Calculations on BH2F* → BHF* + H* on Rh(111) with optB88-vdW//rev-vdW-DF2 (remark: the same calculation in rev-vdW-DF2 missed its lab check; the path may rise further; only an estimate, as no saddle converged; further bonds break past the saddle) yield an energy barrier for the surface reaction from the adsorbed initial state of 0.00 eV and an apparent activation energy relative to the gas-phase reactant of -0.15 eV.